DFT results

| Compound | Space group | System | Functional | Relaxation volume difference ΔΩ_rel (pair minus sum of isolated defects) [Å³] | max. displacement of a matrix atom [Å] | QTAIM atomic charge q(C) [e] | d_min(C-Cu) [Å] | QTAIM atomic charge q(F) [e] | d_min(F-Cu) [Å] |
|---|---|---|---|---|---|---|---|---|---|
| Cu | Fm-3m | C-F pair (interstitial C and F on Cu's site), 108-site supercell, 2.61 Å apart, sharing no host neighbours, C beside 5 Cu | r²SCAN | 0.3 | 0.15 | -0.79 | 1.88 | -0.75 | 2.14 |